First-principles data

[WC] BaPbSSe(11-20) surface in R3m, 9.0 Å thick film (remark: doubtful: it includes the strain energy of another functional's geometry): surface energy = 0.54 J/m²
[DFT-PBE] ZnTe(110) surface, 6.5 Å thick film: surface energy = 0.26 J/m² [observed: surface energy 0.56 J/m² ((110) face, fracture energy, fracture experiments)]
[AM05] 2H-AuAlO2(11-20) surface in P6_3/mmc, 7.3 Å thick film (remark: doubtful: it includes the strain energy of another functional's geometry): surface energy = 1.57 J/m²
[MACE-MPA-0 (machine-learned potential)] Cd2ZnTe3 in Cmc21, (110) surface, 13.2 Å film: surface energy = 0.15 J/m²
[DFT-PBEsol] HfO2(001) surface in Pbca, 10.2 Å thick film (remark: doubtful: it includes the strain energy of another functional's geometry): surface energy = 1.71 J/m²
[DFT-PBE] InAl2PAs2(100) surface in Imm2, 8.2 Å thick film: surface energy = 0.64 J/m²
[MACE-MPA-0 (machine-learned potential)] keatite (SiO2) in P43212, (001) surface, 4.6 Å film: surface energy = 1.29 J/m² [observed: SiO2 (amorphous): mean surface energy 0.27 J/m² (surface enthalpy)]
[DFT-PBEsol] TiS(10-10) surface in P6_3/mmc, 13.8 Å thick film (remark: doubtful: it includes the strain energy of another functional's geometry): surface energy = 1.34 J/m²
[r²SCAN+SOC] Ag2CuSn(100) surface in P2_1/m, 9.8 Å thick film (remark: doubtful: it includes the strain energy of another functional's geometry): surface energy = 0.67 J/m²
[DFT-r2SCAN] BaWO4(110) surface in I4_1/amd, 11.3 Å thick film: surface energy = 0.44 J/m²
[EAM (force field)] WMo2(010) surface in Fmmm, 4.5 Å thick film: surface energy = 2.30 J/m²
[DFT-PBEsol] CaMnZn2(100) surface in P4/nmm, 6.1 Å thick film: surface energy = 0.71 J/m²